First-principles data

formula, symmetry, functional, real part of the relative permittivity at 633 nm, imaginary part of the relative permittivity at 633 nm
Mg2Ir5SnSi2, P4/mbm, r²SCAN, -3.8, 14
Ba2RhZn2, C2/m, r²SCAN, -2.8, 17
tetragonal RhPd3Pt2, "P4/mmm, tetragonal", r²SCAN, -23, 23
tetragonal Pd2Cu5Ag, "I4/mmm, tetragonal", r²SCAN, -10, 16
La15Mg4Al, P4/mmm, r²SCAN, -14, 25
hexagonal Sc2Ni3Al, "P6_3/mmc, hexagonal", r²SCAN, -7.0, 26
Ba2SrSnO, Imma, r2SCAN+rVV10, 5.9, 11
orthorhombic Y6Mg5Ag, "Cmmm, orthorhombic", r²SCAN, -2.9, 17
tetragonal Ho2SbO2, "I4/mmm, tetragonal", r²SCAN, 0.16, 0.40
MgNi5Ga2, I4/mmm, r²SCAN, -5.3, 15
tetragonal Ba4AuIn2, "I4/mmm, tetragonal", r²SCAN, -4.9, 10
rhombohedral CuTi2S4, -, r²SCAN, 6.5, 12